Mg in place of one Ta atom 4.2 Å below the Si-terminated TaSi2(10-12) surface by rev-vdW-DF2 → height of the magnesium atom over the uppermost atoms of the pristine surface -4.10 Å, Mg displacement from the ideal lattice site 0.06 Å, closest magnesium–silicon contact distance 2.64 Å, closest magnesium–tantalum contact distance 3.15 Å, AIM atomic charge q_Mg 1.54 e, maximal displacement magnitude among host atoms 0.14 Å